DFT results

| crystal | space group | system | theory | electron affinity [eV] |
|---|---|---|---|---|
| tetragonal Mg₂SeTe | I-42d | (110) face, 8.8 Å film | r²SCAN+D4 | 3.0 |
| monoclinic Zn₃MgO₄ | P2₁/m | (010) face, 6.0 Å film | DFT (LDA) | 4.4 |